- CaH5KNa2 in Immm, #71: optB88-vdW (remark: doubtful: it includes the strain energy of another functional's geometry) enthalpy of formation -0.36 eV per atom
- B2C2La in P4/mbm, #127: GGA-PBEsol enthalpy of formation -0.48 eV per atom
- HfZr3C2N2 in Cmmm: PET-OMAD-S (machine-learned potential) enthalpy of formation -1.53 eV per atom
- S2SeTe2Zn5 in Cm, #8: r²SCAN+rVV10 enthalpy of formation -0.75 eV per atom
- Ga3InP2Sb2 in P-4m2, #115: GGA-PBEsol enthalpy of formation -0.15 eV per atom
- In2SSeTe in P2_1/m, #11: SCAN (remark: doubtful: it includes the strain energy of another functional's geometry) enthalpy of formation -0.50 eV per atom
- Ir2ScTi in Cmmm, #65: mBEEF enthalpy of formation -0.94 eV per atom
- Ta2Mo3C2N3 in P-6m2: HSE06 hybrid DFT enthalpy of formation -0.51 eV per atom